DFT results

crystal, symmetry, system, theory, workfunction [eV]
PtGe2, Pnnm, (101) surface, RPBE, 4.33
Pd5Sn2 intermetallic, "Ibam, orthorhombic", (110) surface plane, r2SCAN, 4.65
Lu2Fe3Al intermetallic, "R-3m, rhombohedral", (10-17) surface plane, r2SCAN, 3.49
lanthanum tin antimonide La2SnSb, "Cmcm, orthorhombic", (101) surface plane, r2SCAN, 3.42